First-principles data

- La4As2TeS [Imma, #74], (110) surface, 15.3 Å thin film: BLYP work function Φ 2.3 eV
- Mo-Pd compound MoPd5 [Cmmm, #65], (010) surface, 11.6 Å thin film: DFT-HSE06 work function Φ 4.4 eV